DFT results

Task: estimate the CCSD(T)//ωB97X-D3(BJ) result for the gas-phase dissociative electron attachment e⁻ + TiFCl2 → TiFCl⁻ + Cl (remark: not checked against measurements; a ground state's spin is unsure).
Answer: Eth (thermochemical, 0 K) 3.55 eV

Q: What does r²SCAN-D4//ωB97X-D3(BJ) give for the gas-phase dissociative electron attachment e⁻ + SbHMe → SbMe + H⁻ (remark: not checked against measurements)?
A: The Eth (thermochemical, 0 K) is 1.91 eV.